First-principles data

FeNi3S4 (P-43m) was studied in LDA, where its density of states within about 0.2 eV of the Fermi energy equals 0.607 states/eV per atom, its spin polarization P close to the Fermi level equals 46.03 % and its maximum local spin moment equals 0.567 μ_B.

Ga3AlTeSe3 (P3m1) (P = 1 GPa) was studied in HSE06+D3, where its calculated minimum direct energy gap equals 1.438 eV and its orientationally averaged effective hole mass (harmonic average) equals 0.330 m0.

C10H6N4O4 (Fmmm) (P = 0.5 GPa) was studied in HSE06+D3(BJ), where its calculated minimum direct energy gap equals 3.091 eV.

Within PBEsol, Sn3Hg3Se2Te4 (Cm) is found to have a density of states within about 0.4 eV of the Fermi energy of 0.392 states/eV per atom.